{"compound": "DyAgCu4 intermetallic", "space_group": "F-43m", "system": "+2% biaxial strain in the (111) plane", "lab value": "unstrained DyAgCu4 (AuBe5 type, F-43m): saturation moment per atom 1.47 μB (polycrystal, 4.2 K, extrapolated to infinite field, Faraday magnetization)", "method": "GGA-PBEsol", "remark": "doubtful: the run may have ended in a false, metastable or unconverged electronic or spin state", "total magnetic moment per atom [μ_B/atom]": 0.80}
{"compound": "Nb2MnIr3", "space_group": "Cmmm", "system": "spins parallel", "method": "GGA-PBEsol", "total magnetic moment per atom [μ_B/atom]": 0.15}
{"compound": "RuCo3Ag intermetallic", "space_group": "R3m", "method": "GGA-PBEsol", "total magnetic moment per atom [μ_B/atom]": 0.90}
{"compound": "samarium oxybromide (SmOBr)", "space_group": "R-3m", "method": "GGA-PBEsol", "total magnetic moment per atom [μ_B/atom]": 1.67}
{"compound": "Rb2AgHoF6 (rubidium silver holmium fluoride)", "space_group": "I4/m", "system": "on the lattice of Rb2NaHoF6", "method": "GGA-PBEsol", "total magnetic moment per atom [μ_B/atom]": 0.40}
{"compound": "tetracobalt nitride (Co4N)", "space_group": "Pm-3m", "method": "GGA-PBEsol", "total magnetic moment per atom [μ_B/atom]": 1.24}
{"compound": "VHfTaO6", "space_group": "P42nm", "method": "LAK", "total magnetic moment per atom [μ_B/atom]": 0.22}
{"compound": "EuSrTi2O6 (europium strontium titanium oxide)", "space_group": "I-42m", "system": "at 6 GPa", "method": "GGA-PBEsol", "total magnetic moment per atom [μ_B/atom]": 0.68}